First-principles data

a-Ga-Zn-O (cation ratio Ga:Zn = 1:2), O atom (neighbours Ga at 1.87 Å (which has 4 O), Ga at 1.88 Å (4 O), Ga at 1.91 Å (4 O)), defect-free, melt-quenched sample 3, broadened by 1 eV, energy scale aligned to the experimental peak of ZnO / r2SCAN with half a core hole (remark: not checked against measurements; a learned potential made the glass) / oxygen K-edge photoabsorption cross section at peak 1 of 2: 1.62 Mb / O K-edge absorption cross section at the 2nd of 2 peaks: 0.38 Mb
amorphous phase of In-Ga-Zn-O with 4:1:1 cation stoichiometry, O atom (of a hydroxyl; neighbours Ga at 1.93 Å (which has 5 O), In at 2.25 Å (6 O); H at 0.971 Å; 0.97 Å from the defect) at interstitial H (charge +1; as a hydroxyl; nearest metals Ga at 2.3 Å, Ga at 2.6 Å, In at 2.7 Å, Zn at 3.2 Å and In at 3.2 Å), convolved with a 1 eV broadening function, energies calibrated on the observed peak of ZnO / r2SCAN with half a core hole (remark: not checked against measurements; a learned potential made the glass) / oxygen K-edge photoabsorption cross section at peak 1 of 2: 1.36 Mb / O K-edge absorption cross section at the 2nd of 2 peaks: 0.95 Mb
a-In-Ga-O (cation ratio In:Ga = 1:2), O atom (neighbours Ga at 1.75 Å (which has 3 O), In at 2.15 Å (5 O), In at 2.26 Å (7 O); 2.79 Å from the defect) at an O vacancy (charge +2; the missing O was bonded to 2 Ga; nearest metals Ga at 2.2 Å, Ga at 2.7 Å, Ga at 2.9 Å, In at 3.4 Å and In at 3.5 Å), convolved with a 1 eV broadening function, energies calibrated on the observed peak of ZnO / LAK with a full core hole on r2SCAN geometries (remark: not checked against measurements; a learned potential made the glass) / oxygen K-edge photoabsorption cross section at peak 1 of 7: 0.47 Mb / O K-edge absorption cross section at the 2nd of 7 peaks: 0.76 Mb / absolute height of the 3rd of 7 oxygen K-edge absorption peaks: 0.84 Mb / photoabsorption cross-section σ at O K-edge peak 4 of 7: 0.51 Mb / photoabsorption cross-section σ at O K-edge peak 5 of 7: 0.67 Mb / photoabsorption cross-section σ at O K-edge peak 6 of 7: 0.49 Mb
a-In-Ga-O (cation ratio In:Ga = 1:5), O atom (neighbours Ga at 1.82 Å (which has 5 O), In at 2.07 Å (5 O), In at 2.08 Å (6 O)), defect-free, melt-quenched sample 5, broadened by 1 eV, energy scale aligned to the experimental peak of ZnO / LAK with a full core hole on r2SCAN geometries (remark: not checked against measurements; a learned potential made the glass) / oxygen K-edge photoabsorption cross section at peak 1 of 3: 1.02 Mb / O K-edge absorption cross section at the 2nd of 3 peaks: 0.79 Mb / absolute height of the 3rd of 3 oxygen K-edge absorption peaks: 0.73 Mb
a-In-Zn-O (cation ratio In:Zn = 5:1), O atom (neighbours In at 2.07 Å (which has 6 O), In at 2.07 Å (5 O), In at 2.11 Å (6 O)), defect-free, melt-quenched sample 1, broadened by 1 eV, energy scale aligned to the experimental peak of ZnO / r2SCAN with half a core hole (remark: not checked against measurements; a learned potential made the glass) / oxygen K-edge photoabsorption cross section at peak 1 of 4: 1.18 Mb / O K-edge absorption cross section at the 2nd of 4 peaks: 0.74 Mb / absolute height of the 3rd of 4 oxygen K-edge absorption peaks: 0.59 Mb / photoabsorption cross-section σ at O K-edge peak 4 of 4: 0.51 Mb
InGaZnO4 in a low-density amorphous state at 5.24 g/cm³, O atom (neighbours Ga at 1.82 Å (which has 4 O), Zn at 1.98 Å (5 O), In at 2.08 Å (5 O)), defect-free, melt-quenched sample 7, broadened by 1 eV, energy scale aligned to the experimental peak of ZnO / r2SCAN with a full core hole (remark: not checked against measurements; a learned potential made the glass) / oxygen K-edge photoabsorption cross section at peak 1 of 3: 0.84 Mb / O K-edge absorption cross section at the 2nd of 3 peaks: 0.86 Mb / absolute height of the 3rd of 3 oxygen K-edge absorption peaks: 0.52 Mb
a-In-Ga-O (cation ratio In:Ga = 2:1), O atom (of a hydroxyl; neighbours Ga at 1.91 Å (which has 5 O), Ga at 2.08 Å (5 O), In at 2.52 Å (6 O); H at 0.978 Å; 0.98 Å from the defect) at interstitial H (charge +1; as a hydroxyl; nearest metals Ga at 2.4 Å, In at 2.4 Å, Ga at 2.6 Å, Ga at 2.6 Å and In at 2.8 Å), convolved with a 1 eV broadening function, energies calibrated on the observed peak of ZnO / r2SCAN with half a core hole (remark: not checked against measurements; a learned potential made the glass; includes a lasting rearrangement of the glass) / oxygen K-edge photoabsorption cross section at peak 1 of 2: 1.01 Mb / O K-edge absorption cross section at the 2nd of 2 peaks: 1.43 Mb
a-Ga-Zn-O (cation ratio Ga:Zn = 1:5), O atom (of a hydroxyl; neighbours Zn at 2.02 Å (which has 4 O), Zn at 2.11 Å (5 O), Zn at 2.12 Å (4 O); H at 0.968 Å; 0.97 Å from the defect) at interstitial H (charge +1; as a hydroxyl; nearest metals Zn at 2.3 Å, Zn at 2.4 Å, Zn at 2.5 Å, Zn at 2.7 Å and Zn at 2.7 Å), convolved with a 1 eV broadening function, energies calibrated on the observed peak of ZnO / r2SCAN with half a core hole (remark: not checked against measurements; a learned potential made the glass; includes a lasting rearrangement of the glass) / oxygen K-edge photoabsorption cross section at peak 1 of 2: 1.13 Mb / O K-edge absorption cross section at the 2nd of 2 peaks: 0.89 Mb
a-Ga-Zn-O (cation ratio Ga:Zn = 1:1), O atom (neighbours Ga at 1.86 Å (which has 4 O), Ga at 1.87 Å (4 O), Zn at 1.96 Å (4 O)), defect-free, melt-quenched sample 1, broadened by 1 eV, energy scale aligned to the experimental peak of ZnO / LAK with a full core hole on r2SCAN geometries (remark: not checked against measurements; a learned potential made the glass) / oxygen K-edge photoabsorption cross section at peak 1 of 2: 1.28 Mb / O K-edge absorption cross section at the 2nd of 2 peaks: 0.72 Mb
a-In-Zn-O (cation ratio In:Zn = 1:2), O atom (neighbours Zn at 1.99 Å (which has 4 O), In at 2.14 Å (6 O), In at 2.17 Å (6 O), In at 2.17 Å (5 O)), defect-free, melt-quenched sample 1, broadened by 1 eV, energy scale aligned to the experimental peak of ZnO / LAK with a full core hole on r2SCAN geometries (remark: not checked against measurements; a learned potential made the glass) / oxygen K-edge photoabsorption cross section at peak 1 of 2: 1.03 Mb / O K-edge absorption cross section at the 2nd of 2 peaks: 0.67 Mb
amorphous phase of In-Ga-Zn-O with 1:3:6 cation stoichiometry, O atom (neighbours Zn at 1.89 Å (which has 4 O), Zn at 1.89 Å (4 O), In at 2.02 Å (5 O)), defect-free, melt-quenched sample 7, broadened by 1 eV, energy scale aligned to the experimental peak of ZnO / r2SCAN with a full core hole (remark: not checked against measurements; a learned potential made the glass) / oxygen K-edge photoabsorption cross section at peak 1 of 2: 1.09 Mb / O K-edge absorption cross section at the 2nd of 2 peaks: 0.53 Mb
a-Ga-Zn-O (cation ratio Ga:Zn = 5:1), O atom (neighbours Ga at 1.81 Å (which has 4 O), Ga at 1.85 Å (4 O), Zn at 1.99 Å (4 O)), defect-free, melt-quenched sample 2, broadened by 1 eV, energy scale aligned to the experimental peak of ZnO / r2SCAN with a full core hole (remark: not checked against measurements; a learned potential made the glass) / oxygen K-edge photoabsorption cross section at peak 1 of 4: 1.08 Mb / O K-edge absorption cross section at the 2nd of 4 peaks: 1.00 Mb / absolute height of the 3rd of 4 oxygen K-edge absorption peaks: 0.75 Mb / photoabsorption cross-section σ at O K-edge peak 4 of 4: 0.49 Mb